Simulation summary

Formula	Space group	System	Functional	Remark	Result	observed
GaSb3(PO4)6	R3	-	r2SCAN meta-GGA	-	closest P–O contact distance 1.48 Å; closest Ga–O contact distance 1.93 Å; closest Sb–O contact distance 1.95 Å	-
La2Pd3 intermetallic	Cmce, no. 64	-	r2SCAN meta-GGA	-	number of electrons in occupied 5d states per La atom 2.1; band center ε_5d − E_F of occupied La states -2.41 eV; number of electrons in occupied 4f states per La atom 0.2; band center ε_4f − E_F of occupied La states -2.43 eV; number of electrons in occupied 4d states per Pd atom 9.2; band center ε_4d − E_F of occupied Pd states -3.25 eV	-
Ba2ZnF6 (barium zinc fluoride)	I4/mmm, no. 139	-	r2SCAN meta-GGA	-	hole eff. mass (ab plane) 3.2 m_e	-
CsRbAg2HfSe4	P2, no. 3	-	r²SCAN+rVV10	-	V_zz at the Cs nucleus -2.52 ×10²¹ V/m²; cesium electric field gradient (EFG) asymmetry parameter 0.68; absolute value of the nuclear quadrupole coupling constant of cesium 0.209 MHz; Cs NQR frequency ν_NQR (highest line) 0.043 MHz; V_zz at the Rb nucleus -2.39 ×10²¹ V/m²; rubidium electric field gradient (EFG) asymmetry parameter 0.70	-
KGaP2O7	P2_1/c, no. 14	-	r2SCAN meta-GGA	-	closest P–O contact distance 1.49 Å; closest Ga–O contact distance 1.92 Å; closest K–O contact distance 2.73 Å	-
Sc8C3N	R-3m, no. 166	-	r2SCAN meta-GGA	-	mean imaginary part of the interband dielectric function from 800 to 2500 nm 17	-
BiRhSe	P213	-	r2SCAN meta-GGA	-	ΔE(VB1–VB2) 0.29 eV	-
PdAuZn6	C2/m	-	r2SCAN meta-GGA	-	K_0 112 GPa	-
Ru2Si (ruthenium silicide)	Pnma, no. 62	-	r2SCAN meta-GGA	-	number of electrons in occupied 4d states per Ru atom 7.4; band center ε_4d − E_F of occupied Ru states -2.86 eV; number of electrons in occupied 3p states per Si atom 2.6; band center ε_3p − E_F of occupied Si states -4.54 eV	-
C8H16O6S4Sn	C2/c, no. 15	Sn-119 Mossbauer data	r²SCAN+rVV10	-	Sn IS vs. CaSnO3 or SnO2 0.71 mm/s; electric quadrupole splitting at the tin nucleus -1.42 mm/s; V_zz at the Sn nucleus 15.6 ×10²¹ V/m²; tin electric field gradient (EFG) asymmetry parameter 0.78	-
r-boron monosulfide	-	-	r²SCAN + spin-orbit coupling	-	r2SCAN gap with SOC 2.25 eV	optical gap 3.1 eV (rhombohedral (r-BS), powder, absorption onset at 400 nm, p-type, UV-vis absorption)
AgHg2PdF8 (silver mercury palladium fluoride)	P2/m, no. 10	-	r²SCAN shifted to the HSE06 gap	-	n(589 nm) at 38° from c 2.10; n(589 nm) at 39° from the a axis 2.21; index of refraction for b-polarized light (589 nm) 2.41	-
Mg6Pt5Cu	P2/m	-	r2SCAN meta-GGA	-	plasma frequency ω_p 5.89 eV; root-mean-square Fermi velocity 9.37 ×10⁵ m/s; interconnect figure of merit ρλ 14.4 ×10⁻¹⁶ Ω m²; smallest intraband plasma frequency 5.06 eV; maximum Drude plasma frequency 6.73 eV; ρλ product along the best axis 11.5 ×10⁻¹⁶ Ω m²	-
Ba2TiS4 (barium titanium sulfide)	P2_1/c, no. 14	-	r²SCAN+rVV10	-	m*_DOS (electrons) 3.0 m_e; effective density of states at the conduction band edge at 300 K 1.3e+20 cm⁻³; energy separation between the two lowest conduction bands 0.00 eV; valence-band hole effective mass 3.0 m_e; valence-band density-of-states effective mass 7.5 m_e; hole effective density of states (Nv) at 300 K 5.2e+20 cm⁻³	-
Tl2AuBr5 (thallium gold bromide)	C2/m, no. 12	-	r²SCAN+rVV10 shifted to the HSE06 gap	-	n (λ = 589 nm, E nearly ⊥ bc) 2.13; index of refraction for b-polarized light (589 nm) 3.41; n(589 nm) at 7° from c 3.77	-
La2NiS	Cmcm	-	r2SCAN meta-GGA	-	La 5d PDOS at E_F (states/eV/La atom) 0.93; La 4f PDOS at E_F (states/eV/La atom) 0.12; Ni 3d PDOS at E_F (states/eV/Ni atom) 0.34; S 3p PDOS at E_F (states/eV/S atom) 0.061	-
Ba3Lu2OsO9 (barium lutetium osmium oxide)	P-3m1, no. 164	-	HSE06 hybrid DFT	-	calculated energy band gap 0.91 eV	-
Pr5Rh4Sn10	P4/mbm	-	r2SCAN meta-GGA	-	number of electrons in occupied 5p states per Sn atom 2.6; band center ε_5p − E_F of occupied Sn states -2.65 eV	-
Y4Sb3Se	Cmmm, no. 65	-	r²SCAN+rVV10	-	average Bader charge of Y 1.74 e; average Bader charge of Sb -1.80 e; average Bader charge of Se -1.53 e	-
La4AuGe3 (lanthanum gold germanide)	Pmm2, no. 25	-	r2SCAN meta-GGA	-	Fermi-level density of states 0.51 per eV per atom	-
Cs2LiMoCl6 (cesium lithium molybdenum chloride)	R-3m, no. 166	-	r²SCAN+U+rVV10	-	V_zz at the Li nucleus 0.02 ×10²¹ V/m²; lithium electric field gradient (EFG) asymmetry parameter 0.00; absolute value of the nuclear quadrupole coupling constant of lithium 0.020 MHz; Li NQR frequency ν_NQR (highest line) 0.010 MHz	-
V2FeCoIr2Al2	P-4m2	-	r2SCAN meta-GGA	-	optical reflectivity R at 450 nm 58 %; optical reflectivity R at 550 nm 49 %; optical reflectivity R at 633 nm 49 %; optical reflectivity R at 650 nm 49 %	-
CaLa2YS4 (calcium lanthanum yttrium sulfide)	P2/m, no. 10	-	r2SCAN meta-GGA	metallic, and in good metals electrons carry most of the heat	bulk-to-shear modulus ratio 1.74; compressional wave velocity 5.53 km/s; speed of sound (transverse waves) 3.15 km/s; average elastic wave velocity v_m 3.50 km/s; T_Debye 363 K; κ_L,min 0.80 W/m-K	-
La4RuSn2 intermetallic	C2/m, no. 12	-	r2SCAN meta-GGA	-	plasma frequency ω_p 2.28 eV; root-mean-square Fermi velocity 3.08 ×10⁵ m/s; interconnect figure of merit ρλ 31.3 ×10⁻¹⁶ Ω m²; smallest intraband plasma frequency 2.02 eV; maximum Drude plasma frequency 2.66 eV; ρλ product along the best axis 25.0 ×10⁻¹⁶ Ω m²	-